{"formula": "orthorhombic Sr2Ta2O7 (010) grown on monoclinic Ba3As14 (010)", "xc": "r2SCAN+rVV10", "work of separation [J m⁻²]": 0.31, "shortest interatomic distance across the interface [Å]": 2.72, "interface dipole [eV]": -1.66}
{"formula": "monolayer WS2 supported on Cr (110)", "xc": "r2SCAN+rVV10 with HSE06 band edges", "remark": "this method failed a lab check: a barrier's change between two contacts, against spectra", "electron barrier height [eV]": 0.838, "hole barrier height [eV]": 1.228}
{"formula": "hexagonal PdTe (10-10) grown on tetragonal MoSi2 (101)", "xc": "r2SCAN+rVV10", "work of separation [J m⁻²]": 1.86, "shortest interatomic distance across the interface [Å]": 2.33, "contact potential difference V_CPD [eV]": -0.16}
{"formula": "cubic HfRu (110) grown on hexagonal La (0001)", "xc": "r2SCAN+rVV10", "work of separation [J m⁻²]": 2.90, "shortest interatomic distance across the interface [Å]": 2.55, "contact potential difference V_CPD [eV]": 1.03}
{"formula": "cubic InP (100) deposited on orthorhombic Sr2In2O5 (100)", "xc": "r2SCAN+rVV10 with HSE06 band edges", "valence band offset of InP with respect to Sr2In2O5 [eV]": 0.16, "conduction band offset of InP with respect to Sr2In2O5 [eV]": -0.76}
{"formula": "amorphous Hf0.5La0.5O1.27N0.32 on In2AsP", "xc": "r2SCAN with hybrid band edges", "remark": "a learned potential made the glass; this method failed its lab check", "conduction band discontinuity (Hf0.5La0.5O1.27N0.32 relative to In2AsP) [eV]": 2.734, "valence band discontinuity (hole barrier) [eV]": 0.947}
{"formula": "Zn0.25Cd0.75S0.875Se0.125/Hg0.4375Mg0.5625S0.8125Se0.1875 on Hg0.3125Cd0.6875S(001)", "xc": "HSE06 with spin–orbit coupling", "conduction band offset of Hg0.4375Mg0.5625S0.8125Se0.1875 with respect to Zn0.25Cd0.75S0.875Se0.125 [eV]": -0.118, "valence band offset of Zn0.25Cd0.75S0.875Se0.125 with respect to Hg0.4375Mg0.5625S0.8125Se0.1875 [eV]": 0.098, "calculated E_g(Zn0.25Cd0.75S0.875Se0.125) [eV]": 2.071, "calculated E_g(Hg0.4375Mg0.5625S0.8125Se0.1875) [eV]": 2.051}
{"formula": "PdSi on Si(110)", "xc": "r²SCAN", "interfacial energy per unit area (γ_int) [J m⁻²]": 0.99}
{"formula": "AlAs0.5P0.5/In0.5625Ga0.4375As0.375P0.625 on GaAs(001)", "xc": "HSE06 with spin–orbit coupling", "conduction band offset of In0.5625Ga0.4375As0.375P0.625 with respect to AlAs0.5P0.5 [eV]": -0.001, "valence band offset of AlAs0.5P0.5 with respect to In0.5625Ga0.4375As0.375P0.625 [eV]": -0.556, "calculated E_g(AlAs0.5P0.5) [eV]": 1.923, "calculated E_g(In0.5625Ga0.4375As0.375P0.625) [eV]": 1.367}
{"formula": "In0.4375Ga0.5625P/In0.0625Ga0.9375As on GaAs(001)", "xc": "HSE06 with spin–orbit coupling", "conduction band offset of In0.0625Ga0.9375As with respect to In0.4375Ga0.5625P [eV]": -0.271, "valence band offset of In0.4375Ga0.5625P with respect to In0.0625Ga0.9375As [eV]": -0.493, "calculated E_g(In0.4375Ga0.5625P) [eV]": 1.955, "calculated E_g(In0.0625Ga0.9375As) [eV]": 1.191}
{"formula": "Re–GaN (000-1) interface", "xc": "r²SCAN", "interfacial energy per unit area (γ_int) [J m⁻²]": 2.10}
{"formula": "InxGa1−xN (x = 0.1875)/AlxGa1−xN (x = 0.0625) interface, pseudomorphic on GaN(0001)", "xc": "HSE06 with spin–orbit coupling", "conduction band offset of Al0.0625Ga0.9375N with respect to In0.1875Ga0.8125N [eV]": 0.597, "calculated E_g(In0.1875Ga0.8125N) [eV]": 2.385, "calculated E_g(Al0.0625Ga0.9375N) [eV]": 3.346}
{"formula": "L12 Ni3Si (100) deposited on rhombohedral LiNbO3 (11-20)", "xc": "r2SCAN+rVV10 with HSE06 band edges", "remark": "this method failed a lab check: a barrier's change between two metals on one substrate", "electron barrier height [eV]": 1.33, "hole barrier height [eV]": 3.70}
{"formula": "trigonal Ge2Sb2Te5 (0001) deposited on cubic InP (111)B", "xc": "r2SCAN+rVV10 with HSE06 band edges", "valence band offset of Ge2Sb2Te5 with respect to InP [eV]": 0.07, "conduction band offset of Ge2Sb2Te5 with respect to InP [eV]": -0.98}
{"formula": "cubic CsPbCl3 (100) deposited on cubic CoAl2O4 (100)", "xc": "r2SCAN+rVV10 with HSE06 band edges", "valence band offset of CsPbCl3 with respect to CoAl2O4 [eV]": 1.18}
{"formula": "cubic K2Se (110) grown on chalcopyrite CuBS2 (101)", "xc": "r2SCAN+rVV10", "work of separation [J m⁻²]": 0.74, "shortest interatomic distance across the interface [Å]": 2.35, "interface dipole [eV]": -1.55}